formula & case & theory & remark & thermodynamic threshold (T = 0 K) [eV] \\
\hline
MoBr$_{2}$⁻ formation through loss of neutral CO in DEA to gaseous MoBr$_{2}$(CO) & - & ωB97M-V//ωB97X-D3(BJ) & not checked against measurements & -1.56 \\
gas-phase dissociative electron attachment e⁻ + TiF2(NMe2) → TiF2⁻ + NMe2 & - & B2GP-PLYP-D3(BJ)//ωB97X-D3(BJ) & not checked against measurements & 2.73 \\
electron-induced ion-pair dissociation of gaseous AlCl(PH$_{3}$) into PH$_{3}$⁺ and AlCl⁻ & - & ωB97M-V//ωB97X-D3(BJ) & not checked against measurements & 9.92 \\
gas-phase dissociative ionization e⁻ + CuCp(PF3) → Cu(PF3) + Cp⁺ + 2 e⁻ & - & B2GP-PLYP-D3(BJ)//ωB97X-D3(BJ) & not checked against measurements & 12.30 \\
gas-phase dissociative electron attachment e⁻ + Hf(OMe)4(PH3) → Hf(OMe)4⁻ + PH3 & - & B2GP-PLYP-D3(BJ)//ωB97X-D3(BJ) & not checked against measurements & 1.00 \\
gas-phase ion-pair formation e⁻ + CoCp(OH2) → CoCp⁻ + H2O⁺ + e⁻ & - & ωB97M-V//ωB97X-D3(BJ) & not checked against measurements; a structure keeps a stray imaginary mode & 12.63 \\
gas-phase dissociative ionization e⁻ + CuCl(SMe2) → CuCl⁺ + Me2S + 2 e⁻ & - & PBE0-D3(BJ)//ωB97X-D3(BJ) & not checked against measurements & 11.76 \\
gas-phase reaction e + HfH$_{2}$F → HfH$_{2}$ + F⁺ + 2e & - & ωB97M-V//ωB97X-D3(BJ) & not checked against measurements; a structure keeps a stray imaginary mode; spin-contaminated & 24.46 \\
gas-phase dissociative ionization e⁻ + Se(NH2)(OiPr) → Se(OiPr) + NH2⁺ + 2 e⁻ & - & r2SCAN-D4//ωB97X-D3(BJ) & not checked against measurements & 13.49 \\
I⁻ formation via the gas-phase ion-pair process SnI + e → I⁻ + Sn⁺ + e & - & PBE0-D3(BJ)//ωB97X-D3(BJ) & not checked against measurements & 7.02 \\
the gas-phase dissociative ionization e⁻ + GeMe(OH)2 → Ge(OH)2⁺ + CH3 + 2 e⁻ & - & PBE0-D3(BJ)//ωB97X-D3(BJ) & not checked against measurements & 10.64 \\
gas-phase dissociative ionization e⁻ + Sn(tBu)(NMe2)2 → Sn(tBu)(NMe2) + NMe2⁺ + 2 e⁻ & - & ωB97M-V//ωB97X-D3(BJ) & not checked against measurements; a ground state's spin is unsure; the ion is taken intact, though it has a lower isomer & 10.01 \\
the gas-phase ion-pair formation e⁻ + HfF4(OH2) → HfF3(OH2)⁺ + F⁻ + e⁻ & - & ωB97M-V//ωB97X-D3(BJ) & not checked against measurements & 9.79 \\
electron-induced ion-pair dissociation of gaseous HC$_{3}$N into CH⁺ and NCC⁻ & parent molecule: cyanoacetylene & ωB97M-V//ωB97X-D3(BJ) & not checked against measurements & 16.98 \\
CFBr⁺ + CF$_{2}$ + 2e⁻ channel in electron ionization of gas-phase C$_{2}$F$_{3}$Br & parent molecule: bromotrifluoroethylene & r2SCAN-D4//ωB97X-D3(BJ) & - & 13.33 \\
gas-phase dissociative electron attachment e⁻ + Nb(NMe2) → Nb⁻ + NMe2 & - & B2GP-PLYP-D3(BJ)//ωB97X-D3(BJ) & not checked against measurements; an atom's spin-orbit lowering may be too small & 2.90 \\
gas-phase dissociative electron attachment e⁻ + WOCl4(SMe2) → WOCl3(SMe2) + Cl⁻ & - & ωB97M-V//ωB97X-D3(BJ) & not checked against measurements & -1.35 \\
electron-attachment-induced cleavage of vapor-phase WO$_{2}$I into neutral WOI and the atomic oxygen anion & - & ωB97M-V//ωB97X-D3(BJ) & not checked against measurements & 5.50 \\
the gas-phase dissociative electron attachment e⁻ + Ni(EtCp)F → NiF⁻ + EtCp & - & r2SCAN-D4//ωB97X-D3(BJ) & not checked against measurements; a ground state's spin is unsure & 2.22 \\
CHF$_{2}$CF$_{2}$OCHCF$_{3}$⁺ formation from gas-phase CF$_{3}$CH$_{2}$OCF$_{2}$CHF$_{2}$ (e⁻ + CF$_{3}$CH$_{2}$OCF$_{2}$CHF$_{2}$ → CHF$_{2}$CF$_{2}$OCHCF$_{3}$⁺ + H + 2e⁻) & parent molecule: 1,1,2,2-tetrafluoroethyl 2,2,2-trifluoroethyl ether & B2GP-PLYP-D3(BJ)//ωB97X-D3(BJ) & this method's mean absolute error is over its lab check's limit & 12.55 \\
gas-phase dissociative electron attachment e⁻ + Zr(NMe2)(OH)2 → Zr(NMe2)(OH) + OH⁻ & - & PBE0-D3(BJ)//ωB97X-D3(BJ) & not checked against measurements; a ground state's spin is unsure & 4.04 \\
CBr⁻ formation by electron attachment to gas-phase COBr with loss of a neutral oxygen atom & - & r2SCAN-D4//ωB97X-D3(BJ) & not checked against measurements & 6.04 \\
the gas-phase dissociative electron attachment e⁻ + Zr(NH2)(NMe2)2 → Zr(NH2)(NMe2)⁻ + NMe2 & - & r2SCAN-D4//ωB97X-D3(BJ) & not checked against measurements & 3.45 \\
dissociative (e,2e) reaction of gas-phase AlCl2(OCH2CF3) leading to neutral AlCl2 and structurally rearranged OCH2CF3⁺ & - & B2GP-PLYP-D3(BJ)//ωB97X-D3(BJ) & not checked against measurements & 12.84 \\